HSE06 run on HgSb2 (P-3m1, trigonal) finished: theoretical band gap = 0.00 eV